Calculated properties

| Formula | Space group | System | Theory | Work function [eV] | lab value |
|---|---|---|---|---|---|
| (100)-oriented Pd5InSe surface | P4/mmm, no. 123 | terminated by Pd3Se over Pd2In | r2SCAN | 4.78 | - |
| diamond cubic Si | Fd-3m | (111) surface, ending in Si over Si | r2SCAN | 4.70 | work function = 4.85 eV (single crystal, (111) face, 2x1 reconstructed surface) |
| (010)-oriented La4AlSi3 surface | Pmm2, no. 25 | terminated by La2AlSi over La2Si2 | r2SCAN | 3.10 | - |
| (010)-oriented LaRhSi2 surface | Cmcm, no. 63 | terminated by La over Si | r2SCAN | 2.24 | - |
| (114)-oriented Ni3Pt4Sn surface | I4/mmm, no. 139 | terminated by Ni3Pt4Sn over Ni3Pt4Sn | r2SCAN | 4.91 | - |
| (111)-oriented C15 SrPt2 surface | - | terminated by Sr over 3 Pt | r2SCAN | 2.02 | - |
| (100)-oriented CaIrIn2Ga2 surface | Pmma, no. 51 | terminated by In over CaIrGa | r2SCAN | 3.90 | - |
| (111)-oriented Ni2Zn3Ge surface | Fd-3m, no. 227 | terminated by 3 Zn over 3 Ni | r2SCAN | 4.52 | - |